DFT results

monoclinic La₈Sb₂Te₄SeS (space group C2/m) | SOGGA | density of electronic states g(E) within roughly 0.4 eV on either side of the Fermi level 0.552 states/eV per atom
delafossite AlCuO₂ (space group R-3m), P on the O site (PO), 1 in 14 | DFT (r2SCAN) | a-axis length 2.889 angstrom | lattice constant c 17.39 angstrom | average nearest-neighbor distance at the 4-coordinate dopant site 2.236 angstrom | relative change in volume per atom 5.866 %
MgZn6Se5Te2 (space group R3m) | B1WC | calculated max. energy gap near EF 1.170 eV | calculated occupied-unoccupied gap 1.170 eV
orthorhombic AlAu₂ (space group Pnma) | DFT (LDA) | density of electronic states g(E) within roughly 0.4 eV on either side of the Fermi level 0.223 states/eV per atom